transition-state theory with Eckart tunneling on PBE0-D3(BJ)//ωB97X-D3(BJ) predicts that the reaction of In(CH3)(OH)2 with H2O to form In(OH)3 and CH4 in the gas phase (remark: the same calculation in ωB97M-V missed its lab check on rates) has a log₁₀ of the rate coefficient in cm³ molecule⁻¹ s⁻¹ at 100 °C in the high-pressure limit of -23.3, a log₁₀ of the rate coefficient in cm³ molecule⁻¹ s⁻¹ at 200 °C in the high-pressure limit of -21.3, a log₁₀ of the rate coefficient in cm³ molecule⁻¹ s⁻¹ at 300 °C in the high-pressure limit of -19.9 and a log₁₀ of the rate coefficient in cm³ molecule⁻¹ s⁻¹ at 400 °C in the high-pressure limit of -18.9.
transition-state theory with Eckart tunneling on PBE0-D3(BJ)//ωB97X-D3(BJ) predicts that the reaction of InF3 with CH3SH to form In(CH3S)F2 and HF in the gas phase (remark: the same calculation in ωB97M-V missed its lab check on rates; in ωB97M-V at 300 °C it's limited by collisions, so only an upper bound; overstated, as the saddle lies below the reactants) has a log₁₀ of the rate coefficient in cm³ molecule⁻¹ s⁻¹ at 100 °C in the high-pressure limit of -9.4, a log₁₀ of the rate coefficient in cm³ molecule⁻¹ s⁻¹ at 200 °C in the high-pressure limit of -9.4, a log₁₀ of the rate coefficient in cm³ molecule⁻¹ s⁻¹ at 300 °C in the high-pressure limit of -9.4 and a log₁₀ of the rate coefficient in cm³ molecule⁻¹ s⁻¹ at 400 °C in the high-pressure limit of -9.3.
transition-state theory with Eckart tunneling on PBE0-D3(BJ)//ωB97X-D3(BJ) predicts that the gas-phase ligand exchange Sn(CH3)4 + AlCl3 → Sn(CH3)3Cl + Al(CH3)Cl2 (remark: not checked against measurements; overstated, as the saddle lies below the reactants) has a log₁₀ of the rate coefficient in cm³ molecule⁻¹ s⁻¹ at 100 °C in the high-pressure limit of -14.9, a log₁₀ of the rate coefficient in cm³ molecule⁻¹ s⁻¹ at 200 °C in the high-pressure limit of -14.8, a log₁₀ of the rate coefficient in cm³ molecule⁻¹ s⁻¹ at 300 °C in the high-pressure limit of -14.8 and a log₁₀ of the rate coefficient in cm³ molecule⁻¹ s⁻¹ at 400 °C in the high-pressure limit of -14.7.
transition-state theory with Eckart tunneling on r²SCAN-D4//ωB97X-D3(BJ) gives the reaction of Al(CH3)Cl2 with HCl to form AlCl3 and CH4 in the gas phase (remark: the same calculation in ωB97M-V missed its lab check on rates) a log₁₀ of the rate coefficient in cm³ molecule⁻¹ s⁻¹ at 100 °C in the high-pressure limit of -13.2, a log₁₀ of the rate coefficient in cm³ molecule⁻¹ s⁻¹ at 200 °C in the high-pressure limit of -13.2, a log₁₀ of the rate coefficient in cm³ molecule⁻¹ s⁻¹ at 300 °C in the high-pressure limit of -13.2 and a log₁₀ of the rate coefficient in cm³ molecule⁻¹ s⁻¹ at 400 °C in the high-pressure limit of -13.2.
transition-state theory with Eckart tunneling on r²SCAN-D4//ωB97X-D3(BJ) predicts that the gas-phase ligand exchange Ni(CH2CHCH2)Cp + SiF4 → NiCpF + SiF3CH2CHCH2 (remark: not checked against measurements; needs a change of spin, so may be far slower; another path, which needs no crossing of spins, may set the rate) has a decadic logarithm of the infinite-pressure rate coefficient in cm³ s⁻¹ molecule⁻¹ for the triplet route at 100 °C of -31.2, a decadic logarithm of the infinite-pressure rate coefficient in cm³ s⁻¹ molecule⁻¹ for the triplet route at 200 °C of -27.5, a decadic logarithm of the infinite-pressure rate coefficient in cm³ s⁻¹ molecule⁻¹ for the triplet route at 300 °C of -25.1 and a decadic logarithm of the infinite-pressure rate coefficient in cm³ s⁻¹ molecule⁻¹ for the triplet route at 400 °C of -23.3.
transition-state theory with Eckart tunneling on r²SCAN-D4//ωB97X-D3(BJ) predicts that the gas-phase protolysis SiH3Br + H2 → SiH4 + HBr (remark: the same calculation in ωB97M-V missed its lab check on rates) has a log₁₀ of the rate coefficient in cm³ molecule⁻¹ s⁻¹ at 100 °C in the high-pressure limit of -40.6, a log₁₀ of the rate coefficient in cm³ molecule⁻¹ s⁻¹ at 200 °C in the high-pressure limit of -34.4, a log₁₀ of the rate coefficient in cm³ molecule⁻¹ s⁻¹ at 300 °C in the high-pressure limit of -30.4 and a log₁₀ of the rate coefficient in cm³ molecule⁻¹ s⁻¹ at 400 °C in the high-pressure limit of -27.5.
transition-state theory with Eckart tunneling on ωB97M-V//ωB97X-D3(BJ) predicts that the gas-phase protolysis Hf(N(CH3)2)4 + CH3OH → Hf(N(CH3)2)3(CH3O) + HN(CH3)2 (remark: this method missed its lab check on rates; overstated, as the saddle lies below the reactants) has a log₁₀ of the rate coefficient in cm³ molecule⁻¹ s⁻¹ at 100 °C in the high-pressure limit of -10.0, a log₁₀ of the rate coefficient in cm³ molecule⁻¹ s⁻¹ at 200 °C in the high-pressure limit of -10.9, a log₁₀ of the rate coefficient in cm³ molecule⁻¹ s⁻¹ at 300 °C in the high-pressure limit of -11.5 and a log₁₀ of the rate coefficient in cm³ molecule⁻¹ s⁻¹ at 400 °C in the high-pressure limit of -11.9.
transition-state theory with Eckart tunneling on CCSD(T)//ωB97X-D3(BJ) gives the gas-phase protolysis SiF2(CH3)(N(CH3)2) + HF → SiF3N(CH3)2 + CH4 (remark: the same calculation in ωB97M-V missed its lab check on rates) a log₁₀ of the rate coefficient in cm³ molecule⁻¹ s⁻¹ at 100 °C in the high-pressure limit of -33.9, a log₁₀ of the rate coefficient in cm³ molecule⁻¹ s⁻¹ at 200 °C in the high-pressure limit of -29.7, a log₁₀ of the rate coefficient in cm³ molecule⁻¹ s⁻¹ at 300 °C in the high-pressure limit of -27.0 and a log₁₀ of the rate coefficient in cm³ molecule⁻¹ s⁻¹ at 400 °C in the high-pressure limit of -25.0.